{"formula": "intermetallic HfPt2", "sg": "I4/mmm, #139", "xc": "r²SCAN+D3(BJ)+SOC", "volume [Å³/atom]": 16.9}
{"formula": "zinc-blende CdTe", "sg": "F-43m", "observed": "band gap 1.45 eV (bulk)", "xc": "hybrid DFT (HSE06)", "computed band gap [eV]": 1.52}
{"formula": "barium indium telluride (BaIn2Te4)", "sg": "P4/nbm, #125", "xc": "DFT (PBEsol)", "elastic constant C13 [GPa]": 13.11, "elastic constant C33 [GPa]": 53.55, "elastic constant C44 [GPa]": 12.18, "Poisson's ratio (Hill average)": 0.261, "longitudinal speed of sound in a polycrystal [km/s]": 2.640, "transverse speed of sound in a polycrystal [km/s]": 1.502}
{"formula": "Al6P2As3Sb", "sg": "Pmm2, #25", "xc": "DFT (r2SCAN)", "formation energy [eV/atom]": -0.58}
{"formula": "magnesium cadmium zinc selenide (MgCd3Zn2Se6)", "sg": "P3m1, #156", "case": "biaxially strained by +2.4% in the (11-20) plane, cell otherwise fixed", "xc": "DD-r²SCANH", "computed smallest direct gap [eV]": 2.070}
{"formula": "SnSSe", "sg": "P-3m1", "xc": "r²SCAN+D3(BJ)", "formation energy [eV/atom]": -0.51}
{"formula": "intermetallic CoNiAl4", "sg": "P4/mmm, #123", "xc": "PBEsol+DMFT", "largest lasting moment of a d shell in the paramagnet [μB]": 0.159, "largest instantaneous moment of a d shell [μB]": 1.314, "mass enhancement of the quasiparticles": 1.200}
{"formula": "V2Co3Ni", "sg": "Cmmm", "case": "at 10 GPa", "xc": "DFT (LDA)", "density of states within about 0.2 eV of the Fermi level [states/eV per atom]": 1.110}
{"formula": "barium aluminum gallium oxide (Ba6AlGaO10)", "sg": "I-42m, #121", "xc": "MACE-MPA-0 (machine-learned potential)", "volume [Å³/atom]": 17.9}
{"formula": "chromium gallium oxide (CrGa2O4)", "sg": "P-3m1, #164", "xc": "TM", "density of states within about 0.2 eV of the Fermi level [states/eV per atom]": 0.347, "spin polarisation near the Fermi level [%]": 52.50, "largest spin moment on one atom [μB]": 3.205}
{"formula": "ZrCuGe2", "sg": "P4/nmm", "xc": "optB88-vdW", "volume [Å³/atom]": 16.8}
{"formula": "intermetallic YPd", "sg": "Cmcm, #63", "case": "uniaxial strain ε = -1.2% along [010]", "xc": "HSE03", "remark": "without LO-TO splitting", "highest zone-center phonon frequency [cm-1]": 171}
{"formula": "cesium yttrium telluride (CsYTe2)", "sg": "R3m, #160", "xc": "PET-OMat-S+D3(BJ) (machine-learned potential)", "shear modulus (Hill average) [GPa]": 16.40, "Young's modulus (Hill average) [GPa]": 41.47, "elastic constant C11 [GPa]": 47.07, "elastic constant C12 [GPa]": 18.45, "elastic constant C13 [GPa]": 18.66, "elastic constant C33 [GPa]": 59.07}
{"formula": "HfPd3Zn2", "sg": "P4/mmm", "xc": "hybrid DFT (HSE06)", "remark": "doubtful: it includes the strain energy of another functional's geometry", "formation energy [eV/atom]": -0.74}
{"formula": "CsRbHgTe", "sg": "F-43m", "xc": "DFT (r2SCAN)", "computed band gap [eV]": 2.22}
{"formula": "sodium lead antimonide (Na2PbSb2)", "sg": "Ibam, #72", "xc": "hybrid DFT (HSE06)", "density of states within about 0.2 eV of the Fermi level [states/eV per atom]": 0.061}